A cadmium substitutional on chromium in rhombohedral Na3CrH6 (R-3, No. 148) (substituted fraction x = 1/7) was studied in r²SCAN, where its substitution energy E_sub equals 3.6 eV. Within TM, a hafnium substitutional on scandium in tetragonal Cs2ScCl5 (P4/mmm, No. 123) (substituted fraction x = 1/4) (remark: doubtful: it includes the strain energy of another functional's geometry) is found to have a substitution energy E_sub of 2.3 eV. An iridium substitutional on ruthenium (6-fold site) in cubic Sc4Ru7Ge6 (Im-3m, No. 229) (substituted fraction x = 1/14) was studied in GGA-PBEsol, where its substitution energy E_sub equals -0.6 eV. A lutetium substitutional on scandium in tetragonal LaSc2Zn (P4/mmm, No. 123) (substituted fraction x = 1/16) was studied in HSE06, where its substitution energy E_sub equals 0.0 eV. A tin substitutional on antimony in monoclinic FrPbSb (C2/m, No. 12) (substituted fraction x = 1/12) was studied in r²SCAN, where its substitution energy E_sub equals 0.8 eV. Within PET-OMat-S (machine-learned potential), an indium substitutional on nickel in tetragonal ZrNi2Si2 (I4/mmm, No. 139) (substituted fraction x = 1/10) is found to have a substitution energy E_sub of 2.7 eV. Within HSE06, Au substituting for Mo in Mo2GaC MAX phase (P63/mmc) (1 in 16) is found to have a substitution energy E_sub of 1.9 eV. Within TM, an aluminum substitutional on indium (site 1 of 2) in tetragonal Au4In3Sb (I4/mmm, No. 139) (substituted fraction x = 1/12) (remark: doubtful: it includes the strain energy of another functional's geometry) is found to have a substitution energy E_sub of 0.0 eV. Within HSE06, a titanium substitutional on indium (site 3 of 4) in monoclinic Y3ScIn4N8 (Cm, No. 8) (substituted fraction x = 1/8) is found to have a substitution energy E_sub of -2.8 eV. A silicon substitutional on phosphorus (site 3 of 3) in rhombohedral Al4NP3 (R3m, No. 160) (substituted fraction x = 1/12) was studied in GGA-PBEsol, where its substitution energy E_sub equals 2.4 eV. Within BEEF-vdW, an arsenic substitutional on tin (site 2 of 2) in rhombohedral Sn3Te4 (R-3m, No. 166) (substituted fraction x = 1/12) (remark: doubtful: it includes the strain energy of another functional's geometry) is found to have a substitution energy E_sub of 0.6 eV. Within HSE06, an iron substitutional on nickel in tetragonal MnNiN2 (I-42d, No. 122) (substituted fraction x = 1/8) (remark: doubtful: it includes the strain energy of another functional's geometry) is found to have a substitution energy E_sub of -0.5 eV.